Simulation summary

crystal, space group, method, result
rhombohedral HgIn₂NpCl₆, "R3, #146", r2SCAN+rVV10, average volume per atom 35 Å3/atom
CsTlTcCl6, P-31c, r2SCAN+rVV10, Vzz at the Tc nucleus 0.158 ×10²¹ V/m²; EFG asymmetry parameter η at the Tc site 0.07; absolute value of the nuclear quadrupole coupling constant of technetium 0.491 MHz; highest nuclear quadrupole resonance frequency of technetium 0.082 MHz; Vzz at the Cl nucleus 14.6 ×10²¹ V/m²; EFG asymmetry parameter η at the Cl site 0.17
orthorhombic Rh₂PtGe, "Cmcm, #63", HSE06 hybrid DFT, calculated Eg 0.0 eV
triclinic Hf₂ON₂, "P1, #1", r2SCAN meta-GGA, E(VB) − E(VB−1) 0.08 eV
tetragonal VSiTe, "P4/nmm, #129", r2SCAN+rVV10, ħω_p 2.28 eV; root mean square (RMS) electron velocity on the Fermi surface 2.47 ×10⁵ m/s; λ × ρ0 24.7 ×10⁻¹⁶ Ω m²; minimum unscreened plasma frequency 1.56 eV; maximum plasma energy ħω_p 2.56 eV; figure of merit ρλ along the optimal transport axis 19.6 ×10⁻¹⁶ Ω m²
orthorhombic La₂RhPt, "Amm2, #38", r2SCAN meta-GGA, Bader volume averaged over La sites 21.9 Å^3; Bader volume averaged over Rh sites 25.8 Å^3; Bader volume averaged over Pt sites 28.1 Å^3
Y2Ni2Cu, Immm, r2SCAN meta-GGA, Y 4d PDOS at EF (states/eV/Y atom) 0.71; Ni 3d PDOS at EF (states/eV/Ni atom) 0.34; Cu 3d PDOS at EF (states/eV/Cu atom) 0.089
orthorhombic Sr₃BiP, "Pnma, #62", r2SCAN+rVV10 shifted to the HSE06 gap, calculated energy difference ΔE (absorption onset minus band gap) 0.12 eV; photon energy hν at the 10 per micron onset of direct absorption 2.12 eV; direct-transition absorption coefficient α(589 nm) 9.7 per μm; ideal solar cell efficiency for a 0.5 μm thick absorber with direct absorption only 29.4 %
monoclinic Na₅Fe₂(CO₃)₂(PO₄)₂, "Pm, #6", r2SCAN+U, formation energy -2.1 eV atom⁻¹
orthorhombic Nb₆Rh₅Ir, "Immm, #71", r2SCAN meta-GGA, niobium 4d occupation number per atom 4.1; Nb 4d-band center vs. EF (occupied states) -2.51 eV; rhodium 4d occupation number per atom 8.2; Rh 4d-band center vs. EF (occupied states) -2.97 eV; iridium 5d occupation number per atom 7.8; Ir 5d-band center vs. EF (occupied states) -3.31 eV
hexagonal Y₃Mg₃RhCuAu, "P6̄, #174", r2SCAN meta-GGA, unscreened free-electron (Drude) plasma energy 3.44 eV; smallest eigenvalue of the unscreened plasma frequency tensor 2.69 eV; negative of the ratio of the real to the imaginary part of the permittivity at 633 nm 0.45; absorptance averaged over the solar spectrum in the opaque limit 35 %; VLT (10 nm film) 29 %; average interband ε₂ between 800 and 2500 nm 41
K3PdF6, P21/c, r2SCAN meta-GGA, 11 component of the elastic stiffness tensor in Voigt notation 50.2 GPa; 12 component of the elastic stiffness tensor in Voigt notation 38.0 GPa; 13 component of the elastic stiffness tensor in Voigt notation 25.2 GPa; 22 component of the elastic stiffness tensor in Voigt notation 66.7 GPa; 23 component of the elastic stiffness tensor in Voigt notation 23.4 GPa; 33 component of the elastic stiffness tensor in Voigt notation 58.7 GPa
rhombohedral ordered Mg₀.₅Zn₀.₅In, "R3m, #160", r2SCAN meta-GGA, bulk modulus B0 48 GPa
tetragonal Ba₂SrB₁₈, "P4/mmm, #123", r2SCAN meta-GGA, smallest boron–boron separation d_min 1.70 Å; Sr–B nearest-neighbor distance 3.10 Å; Ba–B nearest-neighbor distance 3.13 Å
Ni3PdZn4, R-3m, r2SCAN meta-GGA, R(450 nm) 46 %; R(550 nm) 53 %; R(633 nm) 58 %; R(650 nm) 59 %
monoclinic Ca₂Au₂Al, "C2/m, #12", r2SCAN meta-GGA, unscreened free-electron (Drude) plasma energy 3.71 eV; smallest eigenvalue of the unscreened plasma frequency tensor 2.80 eV; lowest plasmon frequency 9.33 eV; negative of the ratio of the real to the imaginary part of the permittivity at 633 nm 0.83; absorptance averaged over the solar spectrum in the opaque limit 32 %; VLT (10 nm film) 36 %
tetragonal Na₂SrNp₂O₇, "I4/mmm, #139", r2SCAN shifted to the HSE06 gap, calculated energy difference ΔE (absorption onset minus band gap) 0.45 eV; photon energy hν at the 10 per micron onset of direct absorption 3.27 eV; direct-transition absorption coefficient α(589 nm) 0.00 per μm; ideal solar cell efficiency for a 0.5 μm thick absorber with direct absorption only 3.8 %
Cs4SrH6, R-3c, r2SCAN+rVV10 shifted to the HSE06 gap, n(0) 1.71; high-frequency dielectric constant 2.92; RI at 589 nm 1.76; long-wavelength birefringence 0.014; optical anisotropy Δn (589 nm) 0.016; constringence 18
rhombohedral RbTlAl₂Br₈, "R3̄, #148", r2SCAN+rVV10, me* 0.51 mₑ
monoclinic Na₃Y₂USe₆, "C2/m, #12", r2SCAN+rVV10, average volume per atom 26 Å3/atom
Mn3O(SeO3)3, C2/m, HSE06 hybrid DFT, calculated Eg 1.1 eV
rhombohedral RbCuIn₂Br₈, "R3̄, #148", r2SCAN+rVV10, density-of-states mass of conduction electrons 0.39 mₑ; conduction band effective density of states Nc at 300 K 6.1e+18 per cm³; energy offset of the second conduction band from the first 0.61 eV; effective mass (holes) 17 mₑ; valence band DOS mass 17 mₑ; 300 K effective density of valence-band states NV 1.8e+21 per cm³
orthorhombic V₂Rh₅Si, "Pbam, #55", r2SCAN meta-GGA, maximum spin moment within an atomic sphere 1.10 μ_B; stabilization energy of the best altermagnetic state over the best competing magnetic state -68 meV per magnetic atom
Sr2ScPd3Sb4, P-4m2, r2SCAN meta-GGA, imaginary part of the interband dielectric function at 0.5 eV 22; imaginary part of the interband dielectric function at 0.75 eV 12; imaginary part of the interband dielectric function at 1 eV 12; imaginary part of the interband dielectric function at 1.25 eV 11; imaginary part of the interband dielectric function at 1.5 eV 8.8; imaginary part of the interband dielectric function at 2 eV 8.9